r2SCAN meta-GGA predicts that Ba3Pt2Sb3 (P-62m) has a density of 7.24 g/cc, an energy above the lowest-energy combination of other phases of 51 meV/atom, a cohesive energy (E_coh) of 4.22 eV/atom and a density of states at the Fermi level of 0.66 per eV per atom.
r2SCAN meta-GGA predicts that L10 FePd (P4/mmm) has a density of 9.80 g/cc, an energy above the lowest-energy combination of other phases of 14 meV/atom and a density of states at the Fermi level of 0.61 per eV per atom.
r2SCAN+rVV10 predicts that Ca2 Hf1 O4 (Pbam) has a density of 5.90 g/cc, an energy above the lowest-energy combination of other phases of 4 meV/atom and a cohesive energy (E_coh) of 6.80 eV/atom.
r2SCAN meta-GGA predicts that C8 Cu1 V15 (Cm) has a density of 5.95 g/cc, an energy above the lowest-energy combination of other phases of 104 meV/atom, a cohesive energy (E_coh) of 6.07 eV/atom and a density of states at the Fermi level of 0.43 per eV per atom.